DFT results

Q: What does r²SCAN-L give for a neutral Zn vacancy in Sc3Cu2Zn in P-3m1 (36-atom cell, from the pure elements) (remark: doubtful: it includes the strain energy of another functional's geometry)?
A: The formation energy E_f is 1.44 eV.

Task: estimate the HSE06+D3(BJ) result for a neutral Ta-on-Pt antisite in TaSn2Pt2Se10 in P-3m1 (45-atom cell, from the pure elements) (remark: doubtful: it includes the strain energy of another functional's geometry).
Answer: formation energy E_f -0.17 eV

Q: What does MACE-MPA-0 (machine-learned potential) give for a neutral O-site vacancy (V(O)) in tetragonal GdSnO in #129 (24-atom host supercell, chemical potentials taken from the elemental phases)?
A: The formation energy E_f is 6.52 eV.

Q: What does MACE-MPA-0 (machine-learned potential) give for a neutral Cu-site vacancy (V(Cu)) (site 2 of 3) in orthorhombic Cu2GeTe3 in #43 (24-atom host supercell, chemical potentials taken from the elemental phases)?
A: The formation energy E_f is 0.51 eV.

Q: What does WC give for a neutral Li interstitial (Li(i)) in half-Heusler NbIrGe (24-atom host supercell, chemical potentials taken from the elemental phases) (remark: doubtful: it includes the strain energy of another functional's geometry)?
A: The formation energy E_f is 0.13 eV.

Q: What does PBEsol give for a neutral Sb-on-Cu antisite (site 1 of 3) in Ba2Cu4GeSb3 in P-4m2 (30-atom cell, from the pure elements)?
A: The formation energy E_f is 1.38 eV.

Task: estimate the vdW-DF-cx result for a neutral F-site vacancy (V(F)) (site 2 of 3) in orthorhombic K3Ag2F7 in #68 (24-atom host supercell, chemical potentials taken from the elemental phases) (remark: doubtful: it includes the strain energy of another functional's geometry).
Answer: formation energy E_f 3.20 eV

Q: What does SCAN give for a neutral Sb vacancy in Al8P3As4Sb in Pm (64-atom cell, from the pure elements) (remark: doubtful: it includes the strain energy of another functional's geometry)?
A: The formation energy E_f is 2.64 eV.

Q: What does PET-OMat-S (machine-learned potential) give for neutral antisite Pt on the Ge sublattice (Pt(Ge)) (4-fold site) in tetragonal La2Pt4AlGe3 in #115 (30-atom host supercell, chemical potentials taken from the elemental phases)?
A: The formation energy E_f is 0.71 eV.

Q: What does r²SCAN give for a neutral Al vacancy in ScRhGaAl4 in P4/mmm (28-atom cell, from the pure elements)?
A: The formation energy E_f is 1.86 eV.

Task: estimate the PBEsol result for a neutral Ti vacancy in Ti6PdAu in Pm-3 (32-atom cell, from the pure elements).
Answer: formation energy E_f 2.49 eV

Task: estimate the PBEsol result for a neutral H-site vacancy (V(H)) in cubic CsB3H3 in #225 (28-atom host supercell, chemical potentials taken from the elemental phases).
Answer: formation energy E_f 2.34 eV

Task: estimate the PBEsol result for a neutral Ga-site vacancy (V(Ga)) (site 5 of 8) in a sheet of ordered GaTe0.5Se0.25S0.25 (32-atom host supercell, chemical potentials taken from the elemental phases).
Answer: formation energy E_f 2.30 eV

Task: estimate the SevenNet-l3i5 (machine-learned potential) result for neutral antisite Al on the Mn sublattice (Al(Mn)) in hexagonal MnAu2Al in #194 (32-atom host supercell, chemical potentials taken from the elemental phases).
Answer: formation energy E_f -0.28 eV

Task: estimate the r²SCAN result for a neutral In-site vacancy (V(In)) (9-fold site) in trigonal La3NiIn5 in #157 (27-atom host supercell, chemical potentials taken from the elemental phases).
Answer: formation energy E_f 1.26 eV

Q: What does r²SCAN+D3(BJ) give for a neutral C-site vacancy (V(C)) in tetragonal MgY2ScC in #123 (30-atom host supercell, chemical potentials taken from the elemental phases)?
A: The formation energy E_f is 1.28 eV.

Task: estimate the HSE06 result for a neutral O-site vacancy (V(O)) (next to 1 Si and 3 Zn) in orthorhombic ordered Mg0.5Zn1.5SiO4 in #44 (28-atom host supercell, chemical potentials taken from the elemental phases) (remark: doubtful: it includes the strain energy of another functional's geometry).
Answer: formation energy E_f 4.69 eV

Q: What does r²SCAN+D3(BJ) give for neutral antisite Se on the S sublattice (Se(S)) (site 5 of 5) in trigonal ordered HfTaS2.5Se1.5 in #156 (36-atom host supercell, chemical potentials taken from the elemental phases)?
A: The formation energy E_f is 0.41 eV.

Q: What does HSE06 give for neutral antisite Mn on the Zn sublattice (Mn(Zn)) in tetragonal MnAgZn in #129 (24-atom host supercell, chemical potentials taken from the elemental phases) (remark: doubtful: it includes the strain energy of another functional's geometry)?
A: The formation energy E_f is -11.57 eV.

Q: What does r²SCAN give for a neutral Au-site vacancy (V(Au)) (site 1 of 2) in orthorhombic PdAu4In2 in #65 (28-atom host supercell, chemical potentials taken from the elemental phases)?
A: The formation energy E_f is 0.63 eV.

Q: What does r²SCAN+SOC give for neutral antisite Ta on the Mo sublattice (Ta(Mo)) in trigonal ordered TaW1.5Mo0.5N3 in #156 (48-atom host supercell, chemical potentials taken from the elemental phases) (remark: doubtful: it includes the strain energy of another functional's geometry)?
A: The formation energy E_f is -1.35 eV.

Q: What does PBEsol give for a neutral In-on-Ir antisite in Ti2Ir2In in P4/mbm (40-atom cell, from the pure elements)?
A: The formation energy E_f is 1.39 eV.

Task: estimate the PBEsol result for a neutral Cd-site vacancy (V(Cd)) in spinel CdIn2Se4 in #227 (28-atom host supercell, chemical potentials taken from the elemental phases).
Answer: formation energy E_f 2.90 eV

Task: estimate the r²SCAN result for neutral antisite Au on the Zr sublattice (Au(Zr)) in trigonal Zr3RhNiAuZn3 in #143 (27-atom host supercell, chemical potentials taken from the elemental phases).
Answer: formation energy E_f 1.65 eV

Task: estimate the HSE06 result for a neutral C-site vacancy (V(C)) (next to 6 Mo) in trigonal CrMo3C2N2 in #156 (32-atom host supercell, chemical potentials taken from the elemental phases) (remark: doubtful: it includes the strain energy of another functional's geometry).
Answer: formation energy E_f 1.98 eV

Q: What does PBEsol give for a neutral Hf vacancy in Ca2HfTaN4 in P2/m (32-atom cell, from the pure elements)?
A: The formation energy E_f is 5.50 eV.

Q: What does PET-MAD-S 1.6 (machine-learned potential) give for a neutral Sb-site vacancy (V(Sb)) in tetragonal Ag6InSb in #123 (32-atom host supercell, chemical potentials taken from the elemental phases)?
A: The formation energy E_f is 0.92 eV.

Task: estimate the SevenNet-l3i5 (machine-learned potential) result for a neutral La-site vacancy (V(La)) (next to 1 Ge, 2 S and 3 Te) in triclinic ordered La3GeTe1.5S0.5 in #2 (36-atom host supercell, chemical potentials taken from the elemental phases).
Answer: formation energy E_f 2.39 eV

Q: What does HSE06 give for a neutral Ti-site vacancy (V(Ti)) in monoclinic MgHfTi2O7 in #5 (33-atom host supercell, chemical potentials taken from the elemental phases)?
A: The formation energy E_f is 16.39 eV.

Q: What does PBEsol give for a neutral Ti-site vacancy (V(Ti)) (site 1 of 2) in monoclinic HfZrTiN3 in #10 (24-atom host supercell, chemical potentials taken from the elemental phases)?
A: The formation energy E_f is 3.74 eV.

Task: estimate the LDA result for neutral antisite Ca on the La sublattice (Ca(La)) in rhombohedral CaLaTi2O6 in #155 (40-atom host supercell, chemical potentials taken from the elemental phases) (remark: doubtful: it includes the strain energy of another functional's geometry).
Answer: formation energy E_f 0.55 eV

Q: What does r²SCAN+SOC give for a neutral Ca vacancy in Ca2ZnGa7 in P-4m2 (30-atom cell, from the pure elements) (remark: doubtful: it includes the strain energy of another functional's geometry)?
A: The formation energy E_f is 2.67 eV.